Calculated properties

We ran r2SCAN+SOC on Ga2FeLa2Ge4 (space group I4/mmm) and found that its magnetic anisotropy constant is 0.20 MJ/m³ and its magnetic anisotropy energy is 0.23 meV per magnetic atom.